Computed values

Calculations on the gas-phase reaction SbH2 → SbH + H with a collision-limit estimate on ωB97M-V//PBE0-D3(BJ) (remark: not checked against measurements) yield an upper limit of log10 k∞ (k∞ in s⁻¹) at 200 °C of -13.3, an upper limit of log10 k∞ (k∞ in s⁻¹) at 300 °C of -8.2 and an upper limit of log10 k∞ (k∞ in s⁻¹) at 400 °C of -4.7. Calculations on an isolated pair of neutral H and Ir atoms (lowest electronic state found, classical scattering by the repulsive part of the potential, by centre-of-mass energy) with scalar-relativistic PBE0 (remark: not checked against measurements) yield a σm at 100 eV of 1.17 Å², a σm at 300 eV of 0.591 Å², a σm at 1000 eV of 0.231 Å² and a σm at 3000 eV of 0.0854 Å². With PBEsol + a wind-force scattering model, we obtain for the hop of a host Sc atom into an adjacent Sc vacancy in ScAl (No. 221) (hop length 3.37 Å, hop vector (1, 0, 0) in units of the lattice vectors a, b, c) (remark: the same calculation in r2SCAN missed its lab check; may depend on the cell's size; the crystal distorts easily, so it may depend on the cell; the calculated sign isn't robust; its sign is often wrong in transition metals) a wind effective valence times resistivity, K, with the current parallel to the atomic jump (negative sign for a wind force along the electron flow) of -24 uOhm cm. Calculations on the reaction nPrCOOH → C4H7O2* + H* (by O-H scission; nPrCOOH = butanoic acid) on amorphous Al₂O₃ surface bearing 7.2 OH groups per nm² (1.11 nm² surface unit cell) with optB88-vdW//r²SCAN+rVV10 (remark: not checked against measurements; one patch of a glass that a learned potential made; the slab has a lower form) yield a reaction energy from the separated reactants to the adsorbed products, with the surface annealed of -1.53 eV. With ωB97M-V/SMD//B3LYP-D4, we obtain for the second transition state in the aqueous cleavage of the Ge-O bond of Ge(OH)3-OSiH3 (a cluster model of SiGe's oxide) by HF2⁻ with NH4⁺ (3 further explicit waters, etchant at 1 mol/L, its parts already together, associative path; at this point: H transfer) a Wiberg bond order between the central Ge and the leaving O of 0.44, an IAO net charge q(Ge) of the central atom of 1.77 e and an IAO-derived partial atomic charge on the O being displaced of -0.91 e. With rev-vdW-DF2//r²SCAN+rVV10, we obtain for the removal of one surface atom as AlH3(g) on initially clean Al(111) after adsorption of 29.0 H atoms per nm² (surface unit cell of 0.83 nm²) (remark: not checked against measurements; a rebuilt layer, which a real surface needn't reach; an upper bound) a removal energy of the most easily removed site found, with surface species providing any ligands of 1.97 eV. With PBEsol with a finer k-mesh on r²SCAN+rVV10 geometries, we obtain for a tetragonal P4mm BaTiO₃(001) ferroelectric capacitor with Pt(001) electrodes under short-circuit boundary conditions (17 cation planes thick, ending in BaO, at -3% biaxial strain, fcc Pt strained to fit the film, single domain) (remark: the same calculation in HSE06 missed its lab check; an interface reacted) an electron SBH at the interface on the tail side of the polarization vector of 0.35 eV, a Schottky barrier for electrons ΦBn (P toward the contact) of 0.68 eV, an EF − EV at the interface that the polarisation points away from of 1.54 eV and an EF − EV at the interface that the polarisation points towards of 1.21 eV. Calculations on butylsilane adsorbed on amorphous Si3N4 with 4.3 NH2 and 4.3 NH per nm² (1.16 nm² cell) with ωB97M-V//r²SCAN+rVV10 (remark: not checked against measurements; one patch of a glass that a learned potential made; the slab has a lower form) yield a molecular adsorption energy, E(surface + molecule) − E(surface) − E(molecule) of -0.77 eV. With RPBE on rescaled r²SCAN geometries, we obtain for a substrate-free layer, 1.48 nm thick, parallel to the (110) plane of IrAl (No. 221) (thickness 7 ML, temperature 300 K, current direction [11̄0]) (remark: not checked against measurements) a ballistic electrical conductance per unit width with a rigid -0.2 eV shift of the Fermi level of 7.00 G₀/nm, a ballistic electrical conductance per unit width with a rigid -0.1 eV shift of the Fermi level of 6.86 G₀/nm, a ballistic electrical conductance per unit width with a rigid +0.1 eV shift of the Fermi level of 6.58 G₀/nm and a ballistic electrical conductance per unit width with a rigid +0.2 eV shift of the Fermi level of 6.67 G₀/nm. Calculations on the gas-phase reaction Sn(OtBu)4 + HF → SnF(OtBu)3 + tBuOH with PBE0-D3(BJ) (remark: not checked against measurements; the saddle lies below the separated products; the reactants first form a complex; the barrier from the reactants' complex may be much higher) yield an enthalpy of activation at 298 K (one step, relative to separated reactants) of -24.7 kJ/mol and a ΔS_act at 298 K, 1 bar (one step, reactants at infinite separation) of -145 J/(mol K). With CCSD(T)//ωB97X-D3(BJ), we obtain for the dissociation of an isolated SiH(SH) molecule into Si(SH) and H⁻ upon capture of a free electron (remark: not checked against measurements) a minimum energy thermochemically required for the reaction at 0 K of 2.46 eV. Calculations on the reaction Al* + 3 F* + 2 Hacac(g) → AlF(acac)2(g) + 2 HF(g) at the added Al atom (originally bonded to 5 F) on α-AlF₃ (011̄2) surface with one additional AlF₃ unit on it (surface unit cell of 1.92 nm²) with RPBE//r²SCAN+rVV10 (remark: r2SCAN+rVV10 missed its lab check on which materials etch) yield an overall reaction energy per atom removed of 1.30 eV. Calculations on N_O + F near the interface of amorphous Al₂O₃ on amorphous InGaZnO₄ (0.2 Å from interface 1 on the amorphous InGaZnO₄ side) with r²SCAN (remark: one site in one model; one charge is only metastable; the glass itself may hold the carrier; includes a wider rearrangement of the stack; the same calculation in HSE06 missed its lab check) yield a +2/+1 CTL referenced to the VBM of amorphous InGaZnO₄ of 1.59 eV, a +1/0 CTL referenced to the VBM of amorphous InGaZnO₄ of 2.06 eV and a +1/-2 CTL referenced to the VBM of amorphous InGaZnO₄ of 1.72 eV. With ωB97M-V/SMD//B3LYP-D4, we obtain for the aqueous cleavage of the Si-N bond of SiF3-NHSiH3 (a cluster model of silicon nitride) by NH2O⁻ (3 further explicit waters, etchant at 1 mol/L, associative path) (remark: this method missed its lab check; no saddle was found, so a constrained structure stands in for it) a relative free energy of TS6 (Si-N scission, 25 °C, isolated reactants = 0) of -71.9 kJ/mol. Calculations on an O atom (bonded to 3 In; 3.72 Å from the defect) at interstitial H (charge -1; as a hydroxyl; nearest metals In at 2.9 Å, In at 2.9 Å, In at 2.9 Å, In at 3.0 Å and In at 3.0 Å) in In₂O₃ in the amorphous phase with LAK on r²SCAN geometries (remark: such values missed their lab check; a learned potential made the glass; it may ionize in a larger cell; metals trap two of the electrons, and in HSE06 such forms are almost never as stable as charge +1; includes a lasting rearrangement of the glass) yield a nuclear quadrupole coupling constant C_Q of ¹⁷O of 5.47 MHz. Calculations on gaseous NbBr3 (10 Pa partial pressure, N₂ buffer gas at 100 Pa) with unimolecular rate theory on ωB97M-V//PBE0-D3(BJ) (remark: this method missed its lab check on main-group rates) yield a log k upper limit (base 10, k in s⁻¹) for total one-step unimolecular decomposition at 100 °C of -33.9, a log k upper limit (base 10, k in s⁻¹) for total one-step unimolecular decomposition at 200 °C of -24.1, a log k upper limit (base 10, k in s⁻¹) for total one-step unimolecular decomposition at 300 °C of -17.8 and a log k upper limit (base 10, k in s⁻¹) for total one-step unimolecular decomposition at 400 °C of -13.5. With HSE06 on r²SCAN geometries, we obtain for an O atom (bonded to 2 In and 1 Zn; 3.99 Å from the defect) at interstitial H (charge -1; as H on metal; nearest metals In at 1.9 Å, In at 1.9 Å, Zn at 2.9 Å, Ga at 3.1 Å and Zn at 3.7 Å) in a-InGaZnO₄ (cooling rate 270 K/ps) (remark: such values missed their lab check; a learned potential made the glass; usually not the lowest form at this charge) a nuclear quadrupole coupling constant C_Q of ¹⁷O of 5.62 MHz. With rev-vdW-DF2, we obtain for MoBr₄* + Si* -> MoBr₃* + SiBr* on Mo (110) (remark: this method missed its lab check; the barrier may be far too high, as the path may not begin at the reactant's lowest pose; only an estimate, as no saddle converged; a reactant or product has no intact minimum) a barrier height from the separately adsorbed reactants of 1.58 eV. Calculations on NaPt₃O₄ (No. 223) (r²SCAN geometry) with r²SCAN + Boltzmann transport with a constant mean free path (remark: this method missed its lab check; the bands' parts of the mean Hall coefficient nearly cancel, so unequal scattering could change even its sign) yield a Hall carrier density at 295 K from the absolute value of the average Hall coefficient of 52.4 ×10²² cm⁻³ and a Hall mobility at 295 K divided by the mean free path in nm of 0.0524 cm²/Vs. With transition-state theory on ωB97M(2)//PBE0-D3(BJ) with Lindemann falloff, we obtain for the gas-phase reaction Si(CH3)3(OC(CH3)(CHC(CH3)(O))) → Si(CH2)(CH3)(OC(CH3)(CHC(CH3)(O))) + CH4 (remark: the same calculation in ωB97M-V missed its lab check on main-group rates) a log10(k_uni/s⁻¹) at 300 °C, 100 Pa N₂ buffer gas of -16.5. Calculations on gaseous YCp2H with PBE0-D3(BJ) yield a permanent dipole moment of 2.33 D, an E_HOMO of -6.27 eV, a calculated HOMO-LUMO separation of 4.88 eV, an E_ZPE of 451.5 kJ/mol, a standard entropy S° at 298 K of 434 J/(mol K) and a wavenumber of the strongest IR-active mode in the harmonic approximation of 1398 1/cm. With harmonic transition-state theory on RPBE//rev-vdW-DF2, we obtain for RhCl(PF₃)₂* + Si* -> Rh(PF₃)₂* + SiCl* on Rh (211) (remark: the barrier may be far too high, as the path may not begin at the reactant's lowest pose; only an estimate, as no saddle converged; further bonds break past the saddle) a log10 of the reverse rate constant in s⁻¹ at 300 °C, per site at unit coverages of -2.2. With r²SCAN, we obtain for a Zn atom (neighbours O at 1.93, 1.97 and 2.01 Å; nearest metal Zn at 2.78 Å; 1.67 Å from the defect) with the most spin in its sphere at an O vacancy (charge +1; the missing O was bonded to 1 In and 2 Zn; nearest metals Zn at 1.7 Å, Zn at 1.9 Å, In at 2.1 Å, Zn at 3.4 Å and Zn at 3.5 Å) in non-crystalline In-Zn oxide of metal composition In:Zn = 1:1 (remark: not checked against measurements; a learned potential made the glass; the isotropic part lacks core polarization; this form is never the stable one in HSE06) an isotropic HFCC of ⁶⁷Zn of 228 MHz, a principal value of A(⁶⁷Zn) with the smallest magnitude of 217 MHz, a principal ⁶⁷Zn hyperfine coupling constant of intermediate magnitude of 219 MHz and a largest-magnitude ⁶⁷Zn A-tensor principal component of 246 MHz. Calculations on gaseous MoCl5(OMe2) (name: pentachloro(dimethyl ether)molybdenum) with B2GP-PLYP-D3(BJ)//ωB97X-D3(BJ) (remark: not checked against measurements) yield a first vertical ionization energy of 8.28 eV, an adiabatic ionization energy of 8.25 eV, a vertical first electron affinity of 3.37 eV, an adiabatic electron affinity of 3.69 eV and a first VDE of the corresponding monoanion of 3.80 eV.